Calculated properties

Formula; Space group; Case; Theory; Remark; Result
Al3Ni2; P-3m1; solute Sb atoms, chemical-potential range limited by precipitation of the pure elements or by vacancies forming spontaneously, without other compounds as competing phases; RPBE on r2SCAN geometries; "the same calculation in r2SCAN missed its lab check; may not be converged with the cell's size; this route is in doubt"; "activation energy for Ni-vacancy-mediated diffusion at equilibrium under Ni-rich conditions, referenced to the most stable site 6.44 eV; equilibrium activation energy Q for diffusion via Ni vacancies in the Al-rich limit, measured from its lowest-energy site 2.47 eV"
Ni2Si; Pnma; solute Li atoms, chemical-potential range limited by precipitation of the pure elements or by vacancies forming spontaneously, without other compounds as competing phases; DFT (r2SCAN); this method missed its lab check; "activation energy for Ni-vacancy-mediated diffusion at equilibrium under Ni-rich conditions, referenced to the most stable site 3.42 eV; equilibrium activation energy Q for diffusion via Ni vacancies in the Si-rich limit, measured from its lowest-energy site 1.65 eV"